crystal  symmetry  case  functional  remark  result
HfZrO4  Pc  Al on Hf's site next to Sc on Hf's site, an ordered alloy  HSE  the host may rearrange around Al_Hf–Sc_Hf(0)  binding energy (positive if they attract) (between neutral defects) 1.35 eV
stannite-type Ag2FeSnS4  -  (0 0 1) face, outermost layer half a plane of Ag, subsurface 2 S, pattern: 2 of 2 that end so, from the bulk band edges  HSE  -  electron affinity 4.00 eV
YNiAl  P-62m, #189  (0001) face, outermost layer Y3Ni, subsurface Ni2Al3 and, on the other side, outermost layer Ni2Al3, subsurface Y3Ni  r²SCAN  -  mean surface energy 1.66 J/m²; mean tensile surface stress averaged over directions 1.1 N/m
Ag2CdSnSe2S2  Fmm2  Sn vacancy, in the growth that favours it most  r2SCAN+rVV10 with HSE06 band edges  -  formation energy with Fermi level in mid gap 2.56 eV